1. MgLa2TaO6 (space group R-3): PET-OMat-S (machine-learned potential) softest optical mode frequency at q = 0 (negative if unstable) 61.36 cm^-1
2. Bi2OS2 (space group P4/nmm), at 4 GPa: r2SCAN+D3(BJ) average volume per atom 20.5 A^3/atom